Computed values

Q: What does PBEsol on HSE06 geometries give for Ni on Ti's site in anatase TiO2 in I41/amd (charge +2, spin 1, about C2 symmetry, nucleus: O with 3 Ti at 1.92 to 1.99 Å, 2.75 Å from the atom with the most spin, mean of 2 alike) (remark: a lower, rearranged state exists)?
A: The ¹⁷O isotropic hyperfine coupling constant is -2.53 MHz, the anisotropic ¹⁷O hyperfine coupling constant b (A∥ = a + 2b) is -3.98 MHz, the C_Q(¹⁷O) is -1.08 MHz and the integrated spin magnetization in the atom's Voronoi volume is 0.050 electrons.

Q: What does r2SCAN+rVV10 give for the reaction Al-O + HF → Al-F + H-O of one molecule with one Al-O bond in non-crystalline LaAlO3 (at one 1.76 Å bond picked for a low transition state, with the attacked Al bonded to 4 O, and the leaving O to 1 Al and 3 La at angles of 84°, 123° and 131° to the bond, in the product) (remark: a learned potential made the glass; other bonds change too; the molecule falls apart with no barrier; the attacked bond doesn't fully break)?
A: The Al–O distance (attacked atom to leaving atom) is 1.86 Å, the Al–F distance (attacked atom to the molecule's F) is 1.94 Å, the r(F_mol···H_transferred) is 2.68 Å and the O(leaving)–H(transferred) distance is 1.01 Å.

Q: What does r2SCAN+rVV10 give for the band of the symmetric Si-H stretch of SiH3 bonded to Sn (one mode per cell) at the reacting site after the step SiH4(g) → SiH3* + H* (at the two atoms of one dimer (bare Si and bare Sn)) on bare silicon (001) surface with a 2×1 reconstruction (cell area 2.4 nm²) (remark: not checked against measurements; the product may have lower forms)?
A: The integrated IR absorption intensity per cell, polarised along the surface normal is 7.2 km/mol.

Q: What does HISS give for V_O with added N near the a-SiO2/a-InGaZnO4 interface (depth in a-InGaZnO4 = 6.3 Å, relative to interface 2) (remark: one site in one model; a metastable level in HSE06; the glass itself may hold the carrier; the same calculation in HSE06 missed its lab check)?
A: The (+1/0) charge transition level above the a-InGaZnO4 VBM is 2.81 eV and the (0/-1) charge transition level above the a-InGaZnO4 VBM is 2.73 eV.